VPd$_{5}$Cu$_{4}$ in Pmma was studied in r²SCAN, where its volume per atom equals 13.5 Å³ per atom.